DFT results

1. BaNa2O2 in P-3m1: r2SCAN (remark: doubtful) directionally averaged hole effective mass (harmonic mean) 1.821 m₀
2. AuCNS in R3m: HLE17 directionally averaged hole effective mass (harmonic mean) 0.758 m₀
3. BiCdTlCl6 in P312: LDA (remark: doubtful) directionally averaged hole effective mass (harmonic mean) 1.005 m₀
4. SnSrBa in F-43m: r2SCAN directionally averaged hole effective mass (harmonic mean) 0.596 m₀, Hill shear modulus 13.25 GPa, Hill-averaged Young's modulus 33.55 GPa, single-crystal elastic constant C11 48.98 GPa, single-crystal elastic constant C12 11.43 GPa
5. BiSc3Se4Te2 in Cm: r2SCAN (remark: doubtful) directionally averaged hole effective mass (harmonic mean) 0.617 m₀
6. half-Heusler BiRhTi: r2SCAN directionally averaged hole effective mass (harmonic mean) 0.575 m₀, Hill shear modulus 45.82 GPa, Hill-averaged Young's modulus 123.7 GPa, single-crystal elastic constant C11 201.0 GPa, single-crystal elastic constant C12 106.1 GPa
7. Ag6TaNbS8 in P-4m2: PBEsol directionally averaged hole effective mass (harmonic mean) 0.711 m₀, Hill shear modulus 14.35 GPa, Hill-averaged Young's modulus 37.04 GPa, single-crystal elastic constant C11 47.52 GPa, single-crystal elastic constant C12 29.06 GPa, single-crystal elastic constant C13 11.67 GPa
8. TlBr2I in P6_3/mmc: PBEsol directionally averaged hole effective mass (harmonic mean) 1.788 m₀, single-crystal elastic constant C11 10.18 GPa, single-crystal elastic constant C12 9.13 GPa, single-crystal elastic constant C13 13.10 GPa, single-crystal elastic constant C33 25.67 GPa
9. BiHgAgF6 in P3: PBEsol (remark: doubtful) directionally averaged hole effective mass (harmonic mean) 6.316 m₀
10. GeS2O8 in C2/m: LDA directionally averaged hole effective mass (harmonic mean) 4.259 m₀
11. MgCdGe2As4 in I-4: PBEsol (remark: doubtful: the gap is so narrow that the bands may be inverted) directionally averaged hole effective mass (harmonic mean) 0.063 m₀
12. CdSb2 in Pna2_1: EV93 directionally averaged hole effective mass (harmonic mean) 0.431 m₀
13. BaPO3 in Fm-3m: SCAN directionally averaged hole effective mass (harmonic mean) 0.782 m₀
14. Zn7CdTe8 in P3m1: LDA+U directionally averaged hole effective mass (harmonic mean) 0.320 m₀
15. SnSi4C5 in Imm2: AK13 directionally averaged hole effective mass (harmonic mean) 0.659 m₀
16. Ba3SrS4 in R-3m: mTASK directionally averaged hole effective mass (harmonic mean) 0.913 m₀